Calculated properties

## Nb2Pt9Al (#123), Au(Pt) center (site 3 of 4), sublattice concentration 1/18
PET-OMat-S (machine-learned potential) results
substitution energy: 1.26 eV

## SrCaGaSi (Amm2), W substituting for Ca, 1 in 7
PBEsol results
remark: doubtful: it relaxed to a cell whose proportions differ from the given one's by over 8%
substitution energy: 3.89 eV

## LaIrRhAs2 (Cmme), P substituting for As (4-fold site), 1 in 12
optB88-vdW results
remark: doubtful: it includes the strain energy of another functional's geometry
substitution energy: -0.66 eV

## ScRuGa5 (#123), Ta(Sc) center, sublattice concentration 1/4
r²SCAN results
substitution energy: 1.96 eV

## MnAu4Al2 (I4/mmm), Cu substituting for Mn, 1 in 4
LDA results
remark: doubtful: it includes the strain energy of another functional's geometry
substitution energy: -0.45 eV

## dicalcium stannate (#55), H(O) center (5-fold site), sublattice concentration 1/32
r²SCAN results
substitution energy: 5.69 eV

## La2Ni3P4 (#115), Co(Ni) center (site 3 of 3), sublattice concentration 1/12
PBEsol results
substitution energy: 0.32 eV

## TiPtAl5 (P4/mmm), Si substituting for Al (12-fold site), 1 in 20
PET-OMat-S (machine-learned potential) results
substitution energy: 0.60 eV

## CaPtPdIn (F-43m), Hf substituting for Ca, 1 in 8
OFR2 results
remark: doubtful: it includes the strain energy of another functional's geometry
substitution energy: -1.10 eV

## NbRhCo2 (#123), Fe(Rh) center, sublattice concentration 1/8
r2SCAN+rVV10 results
substitution energy: -0.18 eV

## La2Pt2Ge3 (#11), Y(La) center (9-fold site), sublattice concentration 1/8
HSE06 results
substitution energy: 0.50 eV

## BaNb4O6 (#65), P(O) center (4-fold site), sublattice concentration 1/18
r²SCAN results
substitution energy: 6.48 eV

## m-lanthanum orthovanadate, Sn(V) center, sublattice concentration 1/4
r2SCAN+D3(BJ)-ATM results
substitution energy: 6.73 eV

## ZrNi2Si2 (I4/mmm), Ga substituting for Ni, 1 in 10
HSE06 results
substitution energy: 1.18 eV

## TiCoNiZn (#119), Ir(Co) center, sublattice concentration 1/8
mBEEF results
remark: doubtful: it includes the strain energy of another functional's geometry
substitution energy: -0.79 eV

## IrAgBi2O8 (#10), Se(Bi) center, sublattice concentration 1/4
OFR2 results
remark: doubtful: it includes the strain energy of another functional's geometry
substitution energy: 2.22 eV